Ni4Al (I4/m) by MVS => calculated band gap 0.00 eV
Zr2TiZn3, (101) film, about 12 Å thick ({310} on the underlying cubic axes), with Cu for the outermost Zn by r2SCAN => calculated band gap 0.00 eV